r²SCAN + transition-state theory with r²SCAN vibrations run on tetragonal W₅Si₃ in I4/mcm, Si-rich by 0.2 at.% (remark: this method missed its lab check on diffusion in compounds; leaves out a mechanism that could be faster; a lower path may exist) finished: Arrhenius activation energy at 300 °C of the net-transport (not tracer) diffusivity of W (along c) = 3.00 eV, log10 of the net-transport (not tracer) diffusivity of W in cm²/s at 100 °C (along c) = -43.1, log10 of the net-transport (not tracer) diffusivity of W in cm²/s at 300 °C (along c) = -29.0, log10 of the net-transport (not tracer) diffusivity of W in cm²/s at 400 °C (along c) = -25.1, prefactor of the net-transport (not tracer) diffusivity of W (along c) = 0.003 cm²/s, activation volume of the net-transport (not tracer) diffusivity of W (along c) = 0.01 atomic volumes